Computed values

Cr2V4C3S3 in C2/c, no. 15 by r2SCAN meta-GGA -> formation energy -0.7 eV per atom
SrCs4F6 in R-3c, no. 167 by r2SCAN meta-GGA -> formation energy -3.2 eV per atom
InNiMg2 in P4/mmm, no. 123 by r2SCAN meta-GGA -> formation energy -0.1 eV per atom
RbFeBP2O9H in P21/c, no. 14 by r2SCAN+U -> formation energy -2.3 eV per atom